* Ir2SrSiAs (P4/mmm): r2SCAN net spin moment 0.0 μ_B/atom